DFT results

WSi2, surface step with line direction [1-11] on the (110) plane, C11b structure, unreconstructed single-layer step from the (4 3 -1) vicinal with 13.7 Å terraces, PBEsol lowest-energy edge termination at midway chemical potentials, least-coordinated atom Si (5 neighbours), stoichiometric by RPBE on rescaled PBEsol geometries (remark: such dipoles came out smaller than the few measured ones) → step-induced dipole moment μ per edge repeat (μ > 0 lowers the work function) -0.195 D
Co in P63/mmc, step along [0001] on the (10-10) surface, unreconstructed, terrace ending in a close pair of planes, one layer high, from the vicinal (4-1-30) surface with terraces 8.6 Å wide, second lowest-energy edge termination in PBEsol, whose least coordinated atom is Co with 5 neighbours by PBEsol (remark: such dipoles came out smaller than the few measured ones) → step-induced dipole moment μ per edge repeat (μ > 0 lowers the work function) 0.340 D